Calculated properties

According to GGA-PBE, Ga8CuY2 in P4/mmm (+1% uniaxial strain along [100], other dimensions held) has a mean density of states in a window of roughly ±0.4 eV centred on EF of 0.389 states/eV per atom, a strain energy per atom of 0.549 meV per atom and a uniaxial tensile stress (negative in compression) of 1.048 GPa.
According to GGA-PBEsol, Al5Co3 in Pm (+2% biaxial strain in the (001) plane, other dimensions held) has a mean density of states in a window of roughly ±0.2 eV centred on EF of 0.685 states/eV per atom and a ⟨σ∥⟩ (tension positive) of 6.553 GPa.